1. O vacancy beside 2 La dopants that replace 2 Hf near the m-HfO2(001)/amorphous SiO2 interface, 0.2 Å from interface 1 in m-HfO2: r2SCAN meta-GGA (remark: one site in one model; shallow levels aren't counted; the defect moves or rebonds away from this site) stable charge with the Fermi level at the VBM of monoclinic HfO2 0.00 e, stable charge with the Fermi level at the CBM of monoclinic HfO2 -2 e